First-principles data

| crystal | case | theory | remark | quadrupole coupling C_Q of ¹⁷O [MHz] | field-gradient asymmetry η |
|---|---|---|---|---|---|
| a-InGaZnO₄ obtained at a quenching rate of 3 K ps⁻¹ | O atom (neighbours Ga at 1.90 Å (which has 4 O), Ga at 2.06 Å (5 O), In at 2.17 Å (5 O), In at 2.27 Å (5 O); 3.26 Å from the defect) at an O vacancy (charge +2; the missing O was bonded to 1 In, 1 Ga and 2 Zn; nearest metals Zn at 2.1 Å, Zn at 2.2 Å, Ga at 2.2 Å, In at 2.3 Å and Ga at 2.9 Å) | HSE06 on r²SCAN geometries | such values missed their lab check; a learned potential made the glass; the sign means little, as η is near 1 | 1.60 | 0.93 |